{"formula": "the gas-phase dissociation WH2F2⁻ → WHF2 + H⁻", "xc": "ωB97M-V//ωB97X-D3(BJ)", "remark": "not checked against measurements; a ground state's spin is unsure", "dissociation energy (T = 0 K) [eV]": 3.17}
{"formula": "BBr₂⁻ formation by gas-phase elimination of atomic I from BBr₂I⁻", "xc": "ωB97M-V//ωB97X-D3(BJ)", "remark": "not checked against measurements", "dissociation energy (T = 0 K) [eV]": 2.65}
{"formula": "gas-phase dissociation AlCl2(NEt2)⁻ → AlCl2 + NEt2⁻", "xc": "ωB97M-V//ωB97X-D3(BJ)", "remark": "not checked against measurements", "dissociation energy (T = 0 K) [eV]": 3.94}
{"formula": "the gas-phase dissociation MoO2Cl(OiPr)⁻ → MoOCl(OiPr) + O⁻", "xc": "ωB97M-V//ωB97X-D3(BJ)", "remark": "not checked against measurements", "dissociation energy (T = 0 K) [eV]": 6.61}
{"formula": "loss of neutral NiPr₂ from SiH(NiPr₂)⁻ to form SiH⁻ in the gas phase", "xc": "ωB97M-V//ωB97X-D3(BJ)", "remark": "not checked against measurements; more diffuse functions might bind the anion more", "dissociation energy (T = 0 K) [eV]": 2.93}
{"formula": "reaction Ir(CO)(NH₃)⁺(g) → Ir(CO)(g) + NH₃⁺(g)", "xc": "ωB97M-V//ωB97X-D3(BJ)", "remark": "not checked against measurements", "dissociation energy (T = 0 K) [eV]": 4.52}
{"formula": "gas-phase dissociation SiF(NMe2)⁺ → SiF + NMe2⁺", "xc": "ωB97M-V//ωB97X-D3(BJ)", "remark": "not checked against measurements; a ground state's spin is unsure; the ion is taken intact, though it has a lower isomer", "dissociation energy (T = 0 K) [eV]": 4.08}
{"formula": "gas-phase dissociation Al(NMe2)2⁺ → Al(NMe2)⁺ + NMe2", "xc": "ωB97M-V//ωB97X-D3(BJ)", "remark": "not checked against measurements; unsure, as CCSD(T) disagrees", "dissociation energy (T = 0 K) [eV]": 3.36}
{"formula": "gas-phase dissociation [(LiH)2]⁻ (rearranged) → LiH⁻ + LiH", "xc": "ωB97M-V//ωB97X-D3(BJ)", "remark": "not checked against measurements; the ion is at best metastable", "dissociation energy (T = 0 K) [eV]": 1.68}
{"formula": "unimolecular decomposition HfF₄⁻ → F⁻ + HfF₃ in vacuum", "xc": "ωB97M-V//ωB97X-D3(BJ)", "remark": "not checked against measurements", "dissociation energy (T = 0 K) [eV]": 3.98}
{"formula": "dissociation of gaseous HfHF₂⁺ into HfHF and F⁺", "xc": "ωB97M-V//ωB97X-D3(BJ)", "remark": "not checked against measurements; spin-contaminated", "dissociation energy (T = 0 K) [eV]": 16.73}
{"formula": "the gas-phase dissociation GeClI3⁻ → GeClI2⁻ + I", "xc": "ωB97M-V//ωB97X-D3(BJ)", "remark": "not checked against measurements", "dissociation energy (T = 0 K) [eV]": 0.99}
{"formula": "gas-phase dissociation HfCl3(OPh)⁻ → HfCl2(OPh) + Cl⁻", "xc": "ωB97M-V//ωB97X-D3(BJ)", "remark": "not checked against measurements", "dissociation energy (T = 0 K) [eV]": 2.64}
{"formula": "gas-phase dissociation AlMe(CF3)⁺ (rearranged) → Al(CF3) + CH3⁺", "xc": "ωB97M-V//ωB97X-D3(BJ)", "remark": "not checked against measurements", "dissociation energy (T = 0 K) [eV]": 5.74}
{"formula": "gas-phase dissociation allyl⁻ → CH2=C=CH2 + H⁻", "case": "parent molecule: allyl radical", "xc": "ωB97M-V//ωB97X-D3(BJ)", "remark": "not checked against measurements", "dissociation energy (T = 0 K) [eV]": 2.10}
{"formula": "gas-phase dissociation AlMe(OH)2⁻ → AlMe(OH) + OH⁻", "xc": "ωB97M-V//ωB97X-D3(BJ)", "remark": "not checked against measurements; the ion is at best metastable", "dissociation energy (T = 0 K) [eV]": 3.70}
{"formula": "the gas-phase dissociation ScH(OMe)2⁻ → ScH(OMe) + OCH3⁻", "xc": "ωB97M-V//ωB97X-D3(BJ)", "remark": "not checked against measurements", "dissociation energy (T = 0 K) [eV]": 3.83}
{"formula": "gas-phase dissociation ZnH(NEt2)⁻ → Zn(NEt2) + H⁻", "xc": "ωB97M-V//ωB97X-D3(BJ)", "remark": "not checked against measurements; the ion is at best metastable", "dissociation energy (T = 0 K) [eV]": 2.41}
{"formula": "unimolecular decomposition NiPr₂⁻ → H⁻ + (CH₃)₂CHNC(CH₃)₂ in vacuum", "case": "parent molecule: diisopropylaminyl radical", "xc": "ωB97M-V//ωB97X-D3(BJ)", "remark": "not checked against measurements", "dissociation energy (T = 0 K) [eV]": 1.17}
{"formula": "loss of neutral OH from Lu(OH)₃⁻ to form Lu(OH)₂⁻ in the gas phase", "xc": "ωB97M-V//ωB97X-D3(BJ)", "remark": "not checked against measurements", "dissociation energy (T = 0 K) [eV]": 4.60}
{"formula": "reaction Hf(SH)₂⁺(g) → Hf(SH)(g) + SH⁺(g)", "xc": "ωB97M-V//ωB97X-D3(BJ)", "remark": "not checked against measurements", "dissociation energy (T = 0 K) [eV]": 7.24}
{"formula": "gas-phase dissociation RhCp(C2H4)(CO)⁺ → Rh(C2H4)(CO)⁺ + Cp", "xc": "ωB97M-V//ωB97X-D3(BJ)", "remark": "not checked against measurements; a ground state's spin is unsure", "dissociation energy (T = 0 K) [eV]": 3.73}
{"formula": "gas-phase dissociation c-C4HF7⁺ (rearranged) → C4HF6 (SMILES F[C]1C(F)C(F)(F)C1(F)F) + F⁺", "case": "parent molecule: heptafluorocyclobutane", "xc": "ωB97M-V//ωB97X-D3(BJ)", "remark": "not checked against measurements", "dissociation energy (T = 0 K) [eV]": 11.34}
{"formula": "gas-phase dissociation SiHMeCl⁺ → SiHMe + Cl⁺", "xc": "ωB97M-V//ωB97X-D3(BJ)", "remark": "not checked against measurements", "dissociation energy (T = 0 K) [eV]": 9.55}
{"formula": "SbF⁻ formation by gas-phase elimination of atomic Cl from SbFCl⁻", "xc": "ωB97M-V//ωB97X-D3(BJ)", "remark": "not checked against measurements; a ground state's spin is unsure", "dissociation energy (T = 0 K) [eV]": 3.69}
{"formula": "the gas-phase dissociation ClCN⁺ → CN + Cl⁺", "case": "parent molecule: cyanogen chloride", "xc": "ωB97M-V//ωB97X-D3(BJ)", "remark": "not checked against measurements; unsure, as CCSD(T) disagrees", "dissociation energy (T = 0 K) [eV]": 5.52}
{"formula": "H loss from WHF₄⁺ to give WF₄⁺ in the gas phase", "xc": "ωB97M-V//ωB97X-D3(BJ)", "remark": "not checked against measurements", "dissociation energy (T = 0 K) [eV]": 2.29}
{"formula": "gas-phase dissociation GaPhCl2⁺ → GaCl2 + Ph⁺", "xc": "ωB97M-V//ωB97X-D3(BJ)", "remark": "not checked against measurements", "dissociation energy (T = 0 K) [eV]": 2.47}
{"formula": "unimolecular decomposition PBr₃⁻ → Br⁻ + PBr₂ in vacuum", "xc": "ωB97M-V//ωB97X-D3(BJ)", "remark": "not checked against measurements", "dissociation energy (T = 0 K) [eV]": 0.92}
{"formula": "gas-phase dissociation AlMe(NMe3)⁺ → Al(NMe3) + CH3⁺", "xc": "ωB97M-V//ωB97X-D3(BJ)", "remark": "not checked against measurements", "dissociation energy (T = 0 K) [eV]": 6.80}
{"formula": "B⁻ formation from gas-phase BS⁻ by sulfur atom loss", "xc": "ωB97M-V//ωB97X-D3(BJ)", "remark": "not checked against measurements", "dissociation energy (T = 0 K) [eV]": 7.82}
{"formula": "gas-phase dissociation WO2Et2⁻ → WO2Et + C2H5⁻", "xc": "ωB97M-V//ωB97X-D3(BJ)", "remark": "not checked against measurements", "dissociation energy (T = 0 K) [eV]": 4.77}